Within SCAN, CsCl-type InRh in Pm-3m, cubic is found to have a formation energy of -0.5 eV/atom.
V3Cu3Sn2 in P-6m2 was studied in DFT-PBE, where its formation energy equals 0.1 eV/atom.